When an O atom (bonded to 3 In and 1 Zn; to 2 In and 1 Zn without the defect; 3.29 Å from the defect) at interstitial H (charge -1; as H on metal; nearest metals Zn at 1.6 Å, In at 2.0 Å, Ga at 2.9 Å, Ga at 3.1 Å and In at 3.3 Å) in amorphous InGaZnO4 of low density (5.24 g/cm³) is calculated with DFT-r2SCAN (remark: such values missed their lab check; a learned potential made the glass; usually not the lowest form at this charge), the C_Q (e²qQ/h) of ¹⁷O is -3.41 MHz and the asymmetry parameter of the nuclear quadrupole interaction is 0.67.
When an O atom (bonded to 1 In and 2 Zn; 2.22 Å from the defect) at an O vacancy (charge +2; the missing O was bonded to 2 In and 2 Ga; nearest metals Ga at 2.3 Å, In at 2.3 Å, Ga at 2.6 Å, In at 2.6 Å and In at 3.4 Å) in amorphous In-Ga-Zn-O (In:Ga:Zn = 4:2:3) is calculated with DFT-r2SCAN (remark: such values missed their lab check; a learned potential made the glass; the sign means little, as η is near 1), the C_Q (e²qQ/h) of ¹⁷O is 4.28 MHz and the asymmetry parameter of the nuclear quadrupole interaction is 1.
When an O atom (bonded to 2 In and 2 Zn at 1.98 to 2.18 Å) in amorphous In-Ga-Zn-O (In:Ga:Zn = 2:2:1) (no defects, quench #8) is calculated with DFT-r2SCAN (remark: such values missed their lab check; a learned potential made the glass), the C_Q (e²qQ/h) of ¹⁷O is 3.11 MHz and the asymmetry parameter of the nuclear quadrupole interaction is 0.18.
We ran DFT-r2SCAN on an O atom (bonded to 2 In and 1 Ga; 3.51 Å from the defect) at interstitial H (charge -1; as a hydroxyl; nearest metals In at 2.4 Å, Zn at 2.5 Å, In at 2.5 Å, In at 2.8 Å and In at 2.9 Å) in amorphous In-Ga-Zn-O (In:Ga:Zn = 4:1:1) (remark: such values missed their lab check; a learned potential made the glass; metals trap two of the electrons, and in HSE06 such forms are almost never as stable as charge +1; includes a lasting rearrangement of the glass) and found that its C_Q (e²qQ/h) of ¹⁷O is 5.66 MHz and its asymmetry parameter of the nuclear quadrupole interaction is 0.22.
When an O atom (bonded to 3 In and 1 Zn; to 4 In without the defect; 3.51 Å from the defect) at interstitial H (charge +1; as a hydroxyl; nearest metals In at 2.5 Å, In at 2.7 Å, In at 2.7 Å, Zn at 2.8 Å and Zn at 2.9 Å) in amorphous In-Zn-O with In:Zn = 1:1 is calculated with LAK on r2SCAN geometries (remark: such values missed their lab check; a learned potential made the glass; includes a lasting rearrangement of the glass), the C_Q (e²qQ/h) of ¹⁷O is 2.27 MHz.